Formula, Space group, Case, Functional, Remark, Result
Al, Fm-3m, "free-standing 1.84 nm thick (111) film, 8 atomic layers, 300 K, current along [10-1]", RPBE on rescaled r2SCAN geometries, not checked against measurements, G_ball/W 29.5 G₀/nm; ballistic electrical conductance divided by cross-section area 1.22 ×10¹⁵ S/m²; ballistic conductance per unit area relative to bulk 0.844; fraction of bulk conductivity at the same constant scattering time 0.694
α-quartz silica, -, "complex of a zirconium dopant on a silicon site and a carbon dopant on a silicon site, charge 0, C1 symmetry, local vibrational mode: the 3rd highest of 5, in a phonon gap", r2SCAN, "its lab check passed, but had no case like this; the structure may be metastable in r2SCAN", harmonic wavenumber 981 cm⁻¹